First-principles data

rock-salt GaN (space group Fm3̄m, no. 225) by DD-RSH-CAM → calculated lowest direct bandgap 4.313 eV; vs observed: GaN (2H, P63mc): band gap 3.39 eV (direct)